Computed values

* Ir6Pt2B8IBr2 in P-1: r²SCAN V/N 19.5 Å³/atom
* In11 Ni9 Rb2 in R-3m: r²SCAN+rVV10 formation enthalpy -0.21 eV per atom